Computed values

At the HSE06 on r2SCAN geometries level, an O atom (bonded to 2 In and 2 Zn; 3.71 Å from the defect) at interstitial H (charge -1; as H on metal; nearest metals In at 1.7 Å, Zn at 2.5 Å, Ga at 2.7 Å, Ga at 2.7 Å and Ga at 3.6 Å) in InGaZnO4 (amorphous, quench rate = 3 K/ps) (remark: such values missed their lab check; a learned potential made the glass; usually not the lowest form at this charge; includes a lasting rearrangement of the glass) shows a ¹⁷O quadrupolar coupling constant C_Q of -4.83 MHz.